With HSE06 + Boltzmann transport with a constant mean free path, we obtain for Lu2AlSi2 (Immm) (r2SCAN structure, axes a < b < c) (remark: the same calculation in r2SCAN missed its lab check; so anisotropic that a polycrystal's value can lie far from the mean) a weak-field ordinary Hall coefficient at 295 K with the magnetic field along the a axis of 4.38 ×10⁻¹⁰ m³/C, a low-field ordinary Hall constant at 295 K for a field applied along the b direction (positive if hole-like) of 5.55 ×10⁻¹⁰ m³/C, a 295 K low-field ordinary Hall coefficient (B along c, electrons negative, holes positive) of 2.39 ×10⁻¹⁰ m³/C and a 295 K ordinary Hall coeff. (low field, avg. over directions, − for electrons, + for holes) of 4.11 ×10⁻¹⁰ m³/C.

With rev-vdW-DF2//r2SCAN+rVV10, we obtain for the reaction AlEt3 → C6H14Al* + H* (by C-H scission; AlEt3 = triethylaluminium) on clean (110) surface of molybdenum (surface cell area 1.12 nm²) (remark: r2SCAN+rVV10 missed its lab check on barriers; a lower path may exist) an energy barrier with respect to the adsorbed state of 0.41 eV and an ETS − E(separated reactants) of -1.85 eV.

Calculations on a Zn atom (bonded to 5 O; 2.36 Å from the defect) at interstitial H (charge -1; as a hydroxyl; nearest metals Zn at 2.4 Å, Zn at 2.5 Å, Zn at 2.8 Å, In at 2.9 Å and Ga at 2.9 Å) in amorphous In-Ga-Zn oxide (In:Ga:Zn = 1:3:2) with HSE06 on r2SCAN geometries (remark: such values missed their lab check; a learned potential made the glass; metals trap two of the electrons, and in HSE06 such forms are almost never as stable as charge +1) yield a ⁶⁷Zn NMR quadrupolar coupling parameter C_Q of -22.1 MHz.

Calculations on a P atom occupying an O lattice site (PO) in rhombohedral ZnInGaO4 (indium gallium zinc oxide) (R3m, No. 160) (at the 3a Wyckoff position with 3 Ga nearest neighbours, average distance 1.91 Å) with DFT (r2SCAN) yield a shortest P–O bond length, q = +5 of 1.53 angstrom, a distance of the P atom from the lattice site, charge +5 of 1.52 angstrom, a shortest P–O bond length, q = +3 of 1.55 angstrom, a distance of the P atom from the lattice site, charge +3 of 1.84 angstrom, a shortest P–O bond length, q = +1 of 1.66 angstrom and a distance of the P atom from the lattice site, charge +1 of 0.70 angstrom.

Calculations on the gas-phase reaction Ir(acac)(chd) → Ir(chd) + acac (acac: acetylacetonato, chd: 1,3-cyclohexadiene) with PBE0-D3(BJ) yield an initial-state Ir-O bond length for the ligand that is lost of 2.030 angstrom, a total Wiberg-Mayer bond index to the leaving ligand of 0.78, a total Bader charge of the departing ligand in the reactant complex of -0.63 e and an electronic bond dissociation energy without fragment relaxation of 593 kJ mol⁻¹.

With DFT (PBEsol), we obtain for the band of the torsion of OH bonded to Si (mixed with the motion of the slab's own bonds; 6 modes per cell) on silicon (111) surface terminated with one OH group per outermost atom (1.2 nm² surface cell) (remark: not checked against measurements; an idealized termination) a per-cell infrared absorption intensity for light polarized normal to the surface of 0.0 km/mol.

With DD-RSH-CAM, we obtain for Ag on Sn's site in rutile SnO2 (P42/mnm) a most positive thermodynamically stable charge state of 1 e and a lowest stable defect charge state of -2 e.

With r2SCAN+rVV10, we obtain for one HF molecule in amorphous sp²-bonded BN (at one cell's lowest site, centred 2.67 Å from the nearest atom of the undisturbed glass, closest contact H to N 1.68 Å, at rest) (remark: the glass is a bond-switching model; for the intact gas, which may also react with the glass) a largest harmonic wavenumber of the guest species with the host immobilized of 3060 cm^-1, a 2nd highest harmonic vibrational wavenumber of the guest in the rigid glass of 870 cm^-1, a 3rd highest harmonic frequency of the guest (host atoms fixed) of 850 cm^-1, an ω_harm of the guest (4th highest mode, fixed host) of 210 cm^-1, an ω_harm of the guest (5th highest mode, fixed host) of 140 cm^-1 and an ω_harm of the guest (6th highest mode, fixed host) of 100 cm^-1.